Formula, Symmetry, Case, Theory, Calculated width of the largest electronic gap close to EF [eV], Calculated gap between the highest occupied and lowest unoccupied levels [eV]
ordered In0.75Al0.25As0.5Sb0.5, Pmm2, "substitutional silicon on the arsenic site (SiAs) (next to 4 In), 1 in every 8 substituted", r2SCAN, 0.267, 0.000
Zn5CdS5Se, R3, "neutral selenium antisite on the sulfur site (SeS) (site 3 of 3), 48-atom supercell", DD-r2SCANH, 3.475, 3.475